DFT results

transition-state theory on RPBE with r²SCAN+rVV10's prefactor run on a single Ru adatom at an A step (with a square microfacet) of Ir(111) (remark: the same calculation in r2SCAN+rVV10 missed its lab check on barriers; functionals disagree on its spin; the prefactor is assumed, and may be tenfold off) finished: exchange-mediated step-descent rate per path, 25 °C = 2200 s⁻¹, exchange-mediated step-descent rate per path, 100 °C = 140000 s⁻¹, exchange-mediated step-descent rate per path, 250 °C = 1.7e+07 s⁻¹, exchange-mediated step-descent rate per path, 400 °C = 2.3e+08 s⁻¹
HSE06 ΔSCF on r²SCAN geometries run on bixbyite In2O3 (Ia-3), F on O's site next to a vacancy of O, charge +1, atom: O with 4 In at 2.13 to 2.27 Å, 2.7 Å from the defect (remark: such values missed their lab check) finished: O 1s XPS chemical shift relative to the defect-free host = 0.39 eV
transition-state theory on HSE06-D3(BJ)//r²SCAN+rVV10 with a ωB97M-V cluster correction run on Si(111):H (one H per top-layer Si), reaction Si-H* + AlMe3 → Si-AlMe2* + CH4 (ligand exchange on a hydrogen-ended surface), 1.15 nm² cell (remark: not checked against measurements) finished: common logarithm of the reaction rate in s⁻¹ per open site under 1 Torr of reactant gas at 100 °C = -12.1, common logarithm of the reaction rate in s⁻¹ per open site under 1 Torr of reactant gas at 200 °C = -9.5, common logarithm of the reaction rate in s⁻¹ per open site under 1 Torr of reactant gas at 300 °C = -7.8, common logarithm of the reaction rate in s⁻¹ per open site under 1 Torr of reactant gas at 400 °C = -6.6, log10 of the first-order rate constant in s⁻¹ for barrier crossing from the adsorbed state at 100 °C = -6.4, log10 of the first-order rate constant in s⁻¹ for barrier crossing from the adsorbed state at 200 °C = -2.6
rev-vdW-DF2 with HSE06 band edges run on rhombohedral BaTiO3 (R3m), interstitial H, with the pure elements as reservoirs (remark: a lower state may be missing; not checked against measurements) finished: defect formation energy E^f for a mid-gap Fermi level = -0.12 eV, preferred defect charge q with the electron chemical potential at mid-gap = 1 e
ωB97M-V//r²SCAN+rVV10 run on SiH4 adsorbed on a bare amorphous HfO2 slab, coverage 0.84 per nm², reacted: split into SiH3 (on O) and H (on Hf), 1 Si-H bond opened (remark: not checked against measurements; one small patch, and a learned potential made the glass; other products may be lower) finished: adsorption energy with surface reaction, referenced to the gas-phase molecule (exothermic negative) = -1.66 eV
r²SCAN+rVV10 run on lone ruthenium adatom on a pseudomorphic Ta monolayer film on Mo(110) (remark: not checked against measurements; the added element's arrangement is assumed) finished: lowest hopping diffusion barrier = 0.708 eV
rev-vdW-DF2//r²SCAN+rVV10 run on HfF4(100) with a single HfF4 unit added, reaction Hf* + 4 F* → HfF4(g) at the added Hf atom (originally bonded to 6 F), 1.52 nm² cell (remark: not checked against measurements) finished: energy cost of releasing the etch product from the surface into the gas phase = 1.39 eV
DFT-HSE06 run on H_O in low-density a-InGaZnO4 (4.75 g/cm³) (remark: a learned potential made the glass; not checked against measurements) finished: standard deviation over sites of the reaction energy per H for filling the vacancy from H2 gas, charge state 0 empty and +1 filled, Fermi level at the CBM = 0.47 eV, standard deviation over sites of the reaction energy per H for filling the vacancy from H2 gas, charge state +2 empty and +1 filled, Fermi level at the CBM = 0.44 eV
r²SCAN with HSE06 band edges run on wurtzite GaN, O_N center (remark: this method missed its lab check) finished: maximum stable charge state = 1 e, minimum stable charge state = 0.00 e
r²SCAN+rVV10 run on rutile TiO2 with 1 Ti replaced by Al and 1 interstitial hydrogen in a supercell of 8 formula units, lowest arrangement found, (110) film at -2% biaxial strain, space group P1, the ideal rutile cell's axes a ≤ b (remark: not checked against measurements; the cell is polar, so this may be a frozen ferroelectric's response; undoped rutile TiO2 comes out much too soft; includes local shifts around the defects) finished: polarization estimated from nominal ionic charges = 14.1 μC cm⁻²
HSE06 on r²SCAN+rVV10 geometries run on polar Pca2₁ ZrO2 containing Be on 3.12% of cation sites together with compensating O-site vacancies on 1.56% of O sites, (111) film at +2% biaxial strain, one quasi-random Zr31BeO63 cell (remark: not checked against measurements) finished: calculated electronic band gap (counting any defect levels) = 5.30 eV
transition-state theory on ωB97M-V//r²SCAN+rVV10 run on a-TiO2 slab with 4.1 surface OH per nm², MoO2Cl2 adsorbed on a full inhibitor layer of butylphosphonic acid (bound by BuPO3H2 + OH* → PC4H10O3* + H2O; 3.4 per nm²), less one molecule per cell,, 1.46 nm² cell (remark: not checked against measurements; one patch of a glass that a learned potential made; the reference layer relaxed to a lower form; with estimated vibrations) finished: Arrhenius parameter Ea of molecular desorption at 400 °C = 0.80 eV, log10 k_des (k_des in s⁻¹) for desorption of the intact molecule at 250 °C = 10.1, log10 k_des (k_des in s⁻¹) for desorption of the intact molecule at 400 °C = 11.9, log10 k_des (k_des in s⁻¹) for desorption of the intact molecule at 550 °C = 13.0
HSE06-D3(BJ)//r²SCAN+rVV10 run on methylated amorphous SiO2 as a model for SiOCH, with 2.8 Si–CH3 nm⁻² and 1.4 OH nm⁻², TaCl5 adsorbed, 1.45 nm² cell (remark: not checked against measurements; one patch of a glass that a learned potential made; the slab may have a lower form) finished: adsorption energy for molecular (undissociated) adsorption, negative if favourable = -1.08 eV
ωB97M-V//ωB97X-D3(BJ) run on gaseous SbCl, name: antimony monochloride finished: cation relaxation energy (E_relaxed − E_neutral geometry) = -0.08 eV, energy of the relaxed anion relative to the anion at the neutral geometry = -0.12 eV
r²SCAN with semicore states run on amorphous 1:1:2 indium-gallium-zinc oxide, In atom (bonded to 6 O at 2.15 to 2.54 Å), defect-free, quenched sample 6 (remark: such values missed their lab check, which had only other elements; a learned potential made the glass) finished: ¹¹⁵In NQCC (C_Q) = 225 MHz
DFT-r2SCAN run on 3C-SiC (F-43m), Cu_Si center, in its lowest form at each charge (remark: the spin is unsure; not checked against measurements) finished: (+/0) defect level above the top of the valence band = 0.05 eV, linear pressure coefficient of ε(+1/0) − E_VBM = 2 meV/GPa, linear pressure coefficient of E_CBM − ε(+1/0) = -5 meV/GPa